Simulation summary

Crystal, Symmetry, Functional, Superconducting temperature by isotropic Eliashberg theory [K]
Ge1 Se1 Th1, I4/mmm, isotropic Eliashberg theory in PBEsol, 0.1
Cd3 Ge1 Sr1, I4mm, isotropic Eliashberg theory in PBEsol, 0.0
Co1 Ga2 Li1, Fm-3m, isotropic Eliashberg theory in PBEsol, 0.3
TiTcSb, I4/mmm, isotropic Eliashberg theory in r2SCAN, 2.6
antiperovskite La3SnC, -, isotropic Eliashberg theory in PBEsol, 5.6
Nb2 Re1 Tc1, Fm-3m, isotropic Eliashberg theory in PBEsol, 0.0
Be1 Sb2, P-3m1, isotropic Eliashberg theory in PBEsol, 0.0
As1 Se1 Sn2, P4/mmm, isotropic Eliashberg theory in PBEsol, 8.3
Ca2Ti2P2H, I4/mmm, isotropic Eliashberg theory in PBEsol, 0.0
NaTl-type LiCd, -, isotropic Eliashberg theory in PBEsol, 0.2
Pd1 Rh1 Sc1 Ti1, F-43m, isotropic Eliashberg theory in PBEsol, 6.4
B2 Hf2 Mo1, Cmmm, isotropic Eliashberg theory in PBEsol, 0.4
Li6 Sb1 Si1, P4/mmm, isotropic Eliashberg theory in PBEsol, 0.0
Ca2GaAlSi2, P-6m2, isotropic Eliashberg theory in PBEsol, 2.0
CaLaRh2P2, Imm2, isotropic Eliashberg theory in PBEsol, 7.0
Li1 Rh3, Imm2, isotropic Eliashberg theory in PBEsol, 0.3